Crystal & Space group & System & Theory & Remark & Result & lab value \\
\hline
ReWTa₂S₈ & Pmm2, No. 25 & +2% biaxial strain in the (010) plane, other dimensions held & LDA & - & density of states within about 0.4 eV of the Fermi level 0.217 states/eV per atom & - \\
CaSrAsI & Pmm2, No. 25 & - & rev-vdW-DF2 & - & energy of formation -1.25 eV per atom & - \\
Zn₄SSeTe₂ & R3m, No. 160 & - & PET-OMAD-S (machine-learned potential) & - & lowest optical phonon at the zone centre (negative if imaginary) 36.22 cm⁻¹ & - \\
ordered Ge₀.₇₅Si₀.₂₅ & R3m, No. 160 & +3.6% shear strain between [0001] and [11-20] & GW (G₀W₀@PBE) & - & computed smallest direct gap 0.854 eV & - \\
FeNi₃ & C2/m, No. 12 & +1% biaxial strain in the (001) plane & PBE & - & net moment 1.15 μB per atom & unstrained FeNi3 (Cu3Au type, Pm-3m): saturation moment per atom = 1.2 μB (0 K, ordered state) \\
BaAl2ZrO6 & P4/mmm & - & SevenNet-l3i5 (machine-learned potential) & - & elastic constant C44 120.0 GPa; Poisson's ratio (Hill average) 0.261; longitudinal speed of sound in a polycrystal 7.491 km/s; transverse speed of sound in a polycrystal 4.258 km/s; elastic Debye temperature 638.1 K & - \\
Ni3AuCu2Sn2 & Pm & +2.4% biaxial strain in the (001) plane, other dimensions held & PBEsol & - & density of states within about 0.2 eV of the Fermi level 0.558 states/eV per atom; energy relative to the unstrained cell 15.95 meV/atom; mean in-plane stress, positive in tension 7.310 GPa & - \\
CrCdF₄ & I4/mcm, No. 140 & +4.5% shear strain between [110] and [001] & PET-OMat-S (machine-learned potential) & - & energy relative to the unstrained cell 2.500 meV/atom; shear stress 1.307 GPa & - \\
HfFe₂BaO₆ & R3, No. 146 & - & PBEsol & doubtful & mean electron mass 6.55 electron masses & - \\
Al4SbAs3 & P-43m & - & PBE & - & hole mass (harmonic mean over directions) 0.192 m_e; shear modulus (Hill average) 36.37 GPa; Young's modulus (Hill average) 91.25 GPa; elastic constant C11 95.77 GPa; elastic constant C12 45.02 GPa & - \\
Na₂K₂GeSe₄ & Fddd, No. 70 & - & SevenNet-l3i5+D3(BJ) (machine-learned potential) & - & volume 30.0 Å³ per atom & - \\
In₃P₂As & C222₁, No. 20 & - & HSE06 & doubtful: it includes the strain energy of another functional's geometry & energy relative to the C222 order -1.072 meV/atom & - \\
Zr₂NdNaO₆ & Fm-3m, No. 225 & - & WC & - & density of states within about 0.2 eV of the Fermi level 1.770 states/eV per atom; spin polarisation near the Fermi level 99.40 %; largest spin moment on one atom 3.156 μB & - \\
PdCo₃ & P-3m1, No. 164 & -1.5% uniaxial strain along [0001] & PBEsol & - & lattice constant a 2.570 Å; lattice constant c 32.19 Å; density 10.22 g/cm³; mean distance to the nearest neighbour 2.467 Å; shortest distance from Co to its first shell of neighbours 2.395 Å; longest distance from Co to its first shell of neighbours 2.595 Å & - \\
Sc3GaN4 & Pmmm & on the lattice of Sc3InN4 & r2SCAN+rVV10 & - & bulk modulus 163 GPa & - \\
hexagonal Ag2O & P-3m1 & +2% uniaxial strain along [11-20], other dimensions held & PBEsol & - & density of states at the Fermi level 0.690 states/eV per atom; mean Fermi velocity 3.556 10⁵ m/s; energy relative to the unstrained cell 2.354 meV/atom; uniaxial stress, positive in tension 2.631 GPa & - \\
AgCuGa & R3m & - & PET-OMAD-S (machine-learned potential) & - & shear modulus (Hill average) 35.27 GPa; Young's modulus (Hill average) 95.52 GPa; elastic constant C11 149.4 GPa; elastic constant C12 86.61 GPa; elastic constant C13 84.44 GPa; elastic constant C33 174.5 GPa & - \\
ordered W₀.₅Mo₀.₅Se₂ & P-6m2, No. 187 & - & vdW-DF & - & hole mass (harmonic mean over directions) 0.867 m_e & - \\
mu-Fe₆Nb₇ & - & - & PET-OMat-S (machine-learned potential) & - & elastic constant C44 52.24 GPa; Poisson's ratio (Hill average) 0.341; longitudinal speed of sound in a polycrystal 5.195 km/s; transverse speed of sound in a polycrystal 2.549 km/s; elastic Debye temperature 347.1 K & - \\
calcium titanate & Pm-3m, No. 221 & on the lattice of CaZrO3 & r2SCAN & doubtful & hole mass (harmonic mean over directions) 1.338 m_e & - \\
ordered W₀.₂₅Mo₀.₇₅Te₂ & Pm, No. 6 & +2% biaxial strain in the (001) plane, other dimensions held & r2SCAN+rVV10 & - & density of states within about 0.4 eV of the Fermi level 0.322 states/eV per atom & - \\
magnesium titanate & C2/m, No. 12 & +1% biaxial strain in the (001) plane & rigid-ion Morse (force field) & - & energy relative to the unstrained cell 1.295 meV/atom; mean in-plane stress, positive in tension 1.875 GPa & - \\
tungsten diselenide & - & nanosheet & HSE06@PBE & - & electron affinity 3.19 eV & - \\
PdCo & P4/mmm, No. 123 & spins alternating (001) planes & PBE & - & volume 13.4 Å³ per atom & - \\
lanthanum yttrium oxide & P3m1, No. 156 & - & PBEsol & - & bulk modulus 133 GPa & - \\
manganese aluminum boride MAB phase & Cmmm, No. 65 & -2.4% uniaxial strain along [100] & CHGNet 0.3.0 (machine-learned potential) & - & energy relative to the unstrained cell 2.922 meV/atom; uniaxial stress, positive in tension -3.727 GPa & - \\
AgCu2Al3O6 & C2/m & -0.5% biaxial strain in the (001) plane & PBEsol & - & hole mass (harmonic mean over directions) 1.397 m_e; energy relative to the unstrained cell 0.415 meV/atom; mean in-plane stress, positive in tension -1.105 GPa & - \\
Na₃H₆AsO₇ & R3, No. 146 & - & MACE-MPA-0 (machine-learned potential) & - & shear modulus (Hill average) 20.86 GPa; Young's modulus (Hill average) 53.55 GPa; elastic constant C11 65.39 GPa; elastic constant C12 24.74 GPa; elastic constant C13 25.80 GPa; elastic constant C33 91.64 GPa & - \\
Ga₃N₂As & Imm2, No. 44 & - & PBE & - & density 5.743 g/cm³; mean distance to the nearest neighbour 2.061 Å; lattice constant a 3.482 Å; lattice constant b 10.51 Å; lattice constant c 4.930 Å; mean distance from the N site to its 4 nearest neighbours 2.029 Å & - \\
Cd3S2Se & P-3m1 & - & r2SCAN+D4 & doubtful: it includes the strain energy of another functional's geometry & energy of formation -0.72 eV per atom & - \\
Na2ClBr & R-3m & on the lattice of Ag2ClBr & PBEsol & - & shear modulus (Hill average) 17.33 GPa; Young's modulus (Hill average) 45.03 GPa; elastic constant C11 59.63 GPa; elastic constant C12 22.45 GPa; elastic constant C13 30.47 GPa & - \\
HfNbC2 & R-3m & - & PBE & - & lattice constant a 3.222 Å; lattice constant c 15.84 Å; density 10.33 g/cm³; mean distance to the nearest neighbour 2.268 Å & - \\